Computed values

With ωB97X-D3(BJ), we obtain for the transition structure for formation of MoO(CH₃)Cl₃ and Ga(CH₃)₂Cl via gas-phase ligand exchange of MoOCl₄ with Ga(CH₃)₃ (singlet path) a bond-breaking Mo···Cl distance of 2.69 angstrom, a MBO(Mo–Cl) for the breaking bond of 0.48, a bond-breaking Ga···C distance of 2.38 angstrom, a MBO(Ga–C) for the breaking bond of 0.19, a Mo-C distance (forming bond) of 2.29 angstrom and a MBO of the forming Mo–C bond of 0.86.